First-principles data

Q: What does PBEsol give for Hf2VNbO8 (space group Pmm2)?
A: The formation energy is -3.0 eV per atom.

Q: What does PBE+U give for tetragonal potassium lutetium manganese fluoride KLuMn2F8 (space group I422)?
A: The formation energy is -3.5 eV per atom.